Computed values

* α-cristobalite SiO2(101) with 4.9 single silanols per nm², reaction O-H* + AlBr3 → O-AlBr2* + HBr (first ligand exchange), 1.63 nm² cell: transition-state theory on RPBE//r2SCAN+rVV10 (remark: r2SCAN+rVV10 missed its lab check on barriers; a lower path may exist; this method's largest rise lies between other states) log10 surface reaction rate constant (s⁻¹, from the adsorbed state, 100 °C) 2.5, log10 surface reaction rate constant (s⁻¹, from the adsorbed state, 200 °C) 4.5, log10 surface reaction rate constant (s⁻¹, from the adsorbed state, 300 °C) 5.8, log10 surface reaction rate constant (s⁻¹, from the adsorbed state, 400 °C) 6.7